First-principles data

## GeSi7 (Pmm2, no. 25)
PBE results
remark: doubtful
CBM effective mass: 0.34 m_0

## AlB2-type NbB2 (P6/mmm, no. 191)
rSCAN results
theoretical bandgap: 0.00 eV
experimental value: band gap 0 eV (AlB2 type, a metal, no gap)